DFT results

1. PtPdGeSi (space group P4mm): HSE06 hybrid DFT (remark: without LO-TO splitting) highest optical phonon frequency at Γ 330 cm-1
2. Cu2ZnPbS2Se2 (space group Fmm2): r2SCAN meta-GGA Debye temperature (elastic) 235.1 K
3. cesium platinum fluoride Cs$_{2}$PtF$_{5}$ (space group P4/mmm): r²SCAN+rVV10 (remark: doubtful: it includes the strain energy of another functional's geometry) formation energy -2.3 eV per atom
4. LaPt2Ga2 (space group P4/nmm): vdW-DF2 N(E) within ~0.2 eV of E$_{F}$ 0.743 states/eV per atom
5. intermetallic NbCo (space group R$\bar{3}$m): HSE06 hybrid DFT formation energy 0.1 eV per atom
6. C$_{4}$H$_{4}$N$_{8}$O$_{2}$ (space group P2$_{1}$/c), under 3 GPa: HSE06+D3(BJ) lowest optical-branch frequency at the BZ center (negative for an imaginary mode) 62.52 cm-1
7. silver lead bismuth telluride AgPbBi$_{2}$Te$_{4}$ (space group P2/m), under 2 GPa: PET-MAD-S 1.6 (machine-learned potential) average volume per atom 31 A^3/atom
8. intermetallic RuNi$_{3}$Cu$_{4}$ (space group Cmm2), +2.25% [010]/[100] shear strain: r2SCAN meta-GGA computed band gap 0.0 eV
9. SmAg2Zn (space group No. 15): r2SCAN meta-GGA magnetic moment 1.5 μB/atom
10. ErAgTe2 (space group P-421m), at 4 GPa: PBEsol+U max. atomic spin moment m$_{s}$ 2.959 μ_B
11. intermetallic Fe$_{5}$Pt$_{4}$Mn (space group P4/mmm): HSE06 hybrid DFT average volume per atom 14 A^3/atom
12. Ti$_{3}$SbO$_{2}$ (space group P$\bar{3}$m1), under 6 GPa: r2SCAN meta-GGA N(E) within ~0.2 eV of E$_{F}$ 0.762 states/eV per atom